Calculated properties

Q: What does binary-encounter-Bethe (BEB) theory on G0W0 levels//ωB97X-D3(BJ) give for gaseous CoCp(C4H6) (name: (butadiene)(cyclopentadienyl)cobalt) (remark: not checked against measurements)?
A: The total electron-impact ionization cross section at the peak is 26.8 Å² and the electron energy at which the ionization cross section peaks is 80 eV.

Q: What does hybrid DFT (HSE06) give for the complex formed by C substituting for O and an interstitial Cu atom (C_O–Cu_i) in quartz (SiO2) (space group P3221, trigonal) (spin state with total moment 1 μB for defect charge -2 and 0 μB for defect charge -3, metastable form of the defect at charge -2) (remark: one charge is never the lowest (negative U); an unsure charge correction; such barriers missed their lab check, and real ones can be far lower)?
A: The classical activation energy for electron capture at charge -2, from the CC diagram is 0.14 eV and the E_b (Marcus), electron capture, q = -2 is 0.18 eV.

Q: What does DFT (LDA) give for a parallel bilayer of CdI2-type ZnBr2 on HfSe2, strained to a common lattice, AbC BcA stacked (atomic planes listed from the bottom, A/B/C for anions, layers strained to share one in-plane unit cell) (remark: not checked against measurements)?
A: The VBM relative to the vacuum level above is -5.470 eV and the conduction-band minimum (CBM) measured from the upper-surface vacuum level is -5.225 eV.

Q: What does optB86b-vdW on r2SCAN geometries give for Os on C's site in Mo2C (space group Pbcn) (remark: not checked against measurements)?
A: The heat of solution of osmium (references: bulk Os, diamond-phase carbon) is 5.65 eV.